{"formula": "Fe3Pd", "sg": "No. 10", "xc": "PET-OMat-S (machine-learned potential)", "wavenumber of the lowest-lying optical phonon at the Brillouin zone centre (negative if imaginary) [cm-1]": 95.80}
{"formula": "AlAuHfPd", "sg": "No. 216", "xc": "HISS", "wavenumber of the lowest-lying optical phonon at the Brillouin zone centre (negative if imaginary) [cm-1]": 73.47}
{"formula": "Mo7Ni", "sg": "No. 10", "xc": "EAM (force field)", "wavenumber of the lowest-lying optical phonon at the Brillouin zone centre (negative if imaginary) [cm-1]": 102.1}
{"formula": "Sc3RhRu2Ge3", "sg": "Amm2", "xc": "SevenNet-l3i5 (machine-learned potential)", "wavenumber of the lowest-lying optical phonon at the Brillouin zone centre (negative if imaginary) [cm-1]": 57.59}